Simulation summary

the reaction SiBr2I2* → SiBrI2* + Br* on Si-terminated C54-TiSi2(111) | optB88-vdW//rev-vdW-DF2 (remark: the same calculation in rev-vdW-DF2 missed its lab check; the path may rise further; only an estimate, as no saddle converged; further bonds break past the saddle) | activation energy from the adsorbed reactant 0.29 eV | E$_{TS}$ − E(gas-phase reactant) -0.47 eV
CCHCO(ads) → CHC(ads) + CO(ads) on Ir(111) | rev-vdW-DF2 (remark: this method missed its lab check) | activation energy from the adsorbed reactant 0.69 eV
reaction Ti(CH3CH(CH3)O)2(NH)* → Ti(CH3CH(CH3)O)2N* + H* on N/Ti-terminated TiN(100) | optB88-vdW//rev-vdW-DF2 (remark: the same calculation in rev-vdW-DF2 missed its lab check) | activation energy from the adsorbed reactant 1.26 eV
the reaction CH3CH* → CH2CH* + H* on Co/Si-terminated CoSi(100) | RPBE//rev-vdW-DF2 | activation energy from the adsorbed reactant 0.30 eV
COOH* → CO* + OH* on Si-terminated TaSi$_2$(10$\bar{1}$2) | rev-vdW-DF2 (remark: this method missed its lab check; the surface itself rearranges) | activation energy from the adsorbed reactant 0.88 eV
the reaction CH3NH2* → CH2NH2* + H* on Al/Rh-terminated RhAl(110) | optB88-vdW//rev-vdW-DF2 (remark: the same calculation in rev-vdW-DF2 missed its lab check) | activation energy from the adsorbed reactant 1.07 eV | E$_{TS}$ − E(gas-phase reactant) -0.04 eV
splitting of chemisorbed HCO into adsorbed CO and a hydrogen adatom on Si-terminated NbSi$_2$(10$\bar{1}$2) | optB88-vdW//rev-vdW-DF2 (remark: the same calculation in rev-vdW-DF2 missed its lab check; the surface itself rearranges) | activation energy from the adsorbed reactant 1.12 eV
reaction acac* → CH3C(CH)O* + CH3CO* on Ni/Si-terminated NiSi(111), acac: acetylacetonate | RPBE//rev-vdW-DF2 (remark: the barrier may be too low, as DFT didn't follow the whole path) | activation energy from the adsorbed reactant 0.60 eV